Task: estimate the r2SCAN+U+rVV10 result for In2CrCl2F2 in P-1.
Answer: average electron effective mass 0.88 m₀

Task: estimate the r²SCAN result for Er2Ni21B6 in Fm-3m.
Answer: average Bader volume per Er atom 12.9 Å3, average Bader volume per Ni atom 10.7 Å3 and average Bader volume per B atom 7.3 Å3

Q: What does r²SCAN give for AgAsTeO6 in P-31c?
A: The average net Bader charge per Ag atom is 0.80 e, the average net Bader charge per As atom is 2.82 e, the average net Bader charge per Te atom is 3.38 e and the average net Bader charge per O atom is -1.17 e.

Q: What does r²SCAN give for W3NiIr4 in I4/mmm?
A: The average Bader volume per W atom is 12.8 Å3, the average Bader volume per Ni atom is 10.3 Å3 and the average Bader volume per Ir atom is 16.4 Å3.

Q: What does r²SCAN give for HfNi15Zn4 in P4/mmm?
A: The volume is 11.3 Å^3/atom.

Task: estimate the r²SCAN result for CdAlBO4 in I-4.
Answer: theoretical band gap 3.71 eV

Task: estimate the r²SCAN result for Y2RhPtSi4 in Amm2.
Answer: imaginary part of the dielectric constant due to interband transitions at 3 eV 11 and imaginary part of the dielectric constant due to interband transitions at 5 eV 7.9

Task: estimate the HSE06 result for C10H9AgF3N3O3S in P-1.
Answer: theoretical band gap 4.78 eV

Q: What does r2SCAN+rVV10 give for C7H5Cl3O in P2_1/c?
A: The energy separation ΔE to the next valence band is 0.00 eV.

Task: estimate the r2SCAN+rVV10 result for MgIn2Se4 in P-1.
Answer: formation energy per atom -0.92 eV atom⁻¹

Task: estimate the r²SCAN result for Li4ScPu3Se8 in R-3m.
Answer: main component Vzz of the EFG tensor at Sc -0.121 ×10²¹ V/m², ηQ(Sc) 0.00, magnitude of CQ(Sc) 0.642 MHz and highest Sc NQR frequency 0.138 MHz

Task: estimate the r²SCAN result for Mg3VAu12 in P4/mmm.
Answer: density of states at the Fermi level with spin-orbit coupling 0.41 per eV per atom